First-principles data

Within HSE06, the Ba-In compound BaIn [I4/mmm] is found to have a calculated VBM–CBM gap of 0.00 eV.
Within HSE06, As4 Ga4 N1 Sb1 [R3m] is found to have a calculated VBM–CBM gap of 0.42 eV.
Within HSE06, the scandium indium lead chloride ScInPbCl6 [P312] is found to have a calculated VBM–CBM gap of 3.90 eV.
Ag1 As2 Au1 K2 Rb2 [Pm] was studied in PBEsol, where its calculated VBM–CBM gap equals 1.04 eV.
the lithium uranium oxide Li3UO4 [I4/mmm] was studied in HSE06, where its calculated VBM–CBM gap equals 3.39 eV.
Within HSE06, the Ti-Mo-Cu compound Ti6MoCu [Pmmm] is found to have a calculated VBM–CBM gap of 0.00 eV.
Within r²SCAN, O1 P1 Ru1 Y1 [P4/nmm] (-0.5% (001) biaxial strain) is found to have a calculated VBM–CBM gap of 0.00 eV.
Within r2SCAN+D3(BJ), C8H20AsLiO4 [C2/c] (at 6 GPa) is found to have a calculated VBM–CBM gap of 0.39 eV.
Within HSE06, the zirconium niobium tungsten carbide ZrNb2WC4 [R3m] is found to have a calculated VBM–CBM gap of 0.00 eV.
Within HISS, the Pt-Cu-Al compound Pt2Cu2Al [R-3m] is found to have a calculated VBM–CBM gap of 0.00 eV.
Within M05-2X, β-Ga2Se3 [Cc] (-0.5% uniaxial strain along [010]) is found to have a calculated VBM–CBM gap of 4.69 eV. Experimentally, unstrained Ga2Se3 (β, Cc) has a band gap of 1.98 eV (300 K, electrical).
the potassium bismuth chloride KBiCl6 [R-3m] was studied in evGW@r2SCAN, where its calculated VBM–CBM gap equals 3.86 eV.